First-principles data

Formula  Space group  System  Theory  Remark  Maximum zone-center phonon frequency (no LO-TO splitting) [cm-1]
ScTiPbN  P-3m1  -  PBEsol  without LO-TO splitting  569
Mn2Fe2PtNi3  I4mm  -  PET-OMat-S (machine-learned potential)  without LO-TO splitting  290
NbAl5  R32  -  HSE06  without LO-TO splitting  387
C18H10Te4  P-1  -  rVV10  without LO-TO splitting  3128
NaGeSb  P6_3mc  -  PET-OMAD-S (machine-learned potential)  without LO-TO splitting  218
Ag2CuAsO4  P1  -  MACE-MPA-0 (machine-learned potential)  without LO-TO splitting  725
Ti3Pt2Ni  P2_1/m  -  SevenNet-0 (machine-learned potential)  without LO-TO splitting  240
ZrNb2Al4  I4/mmm  -  SevenNet-0 (machine-learned potential)  without LO-TO splitting  362
LuFeNS  P4/mmm  -  PBEsol  not the ground state; without LO-TO splitting  358
WAg  Pm-3m  at 3 GPa  PBEsol  without LO-TO splitting  164
Li4FeAs2  Immm  -  PBEsol  without LO-TO splitting  367
Ta9Cu  Cmmm  -  PET-OMat-S (machine-learned potential)  without LO-TO splitting  203
tetragonal strontium hafnate  -  -  PBEsol  doubtful; without LO-TO splitting  827
Pd6AuCu2Sn3  Pmmm  -2.25% biaxial strain in the (010) plane, other dimensions held  PBEsol  without LO-TO splitting  229
TiAg2Al  P4/mmm  -  HSE12  without LO-TO splitting  234
Ba4SbAsBr2  I-4m2  -  PET-OMat-S (machine-learned potential)  without LO-TO splitting  136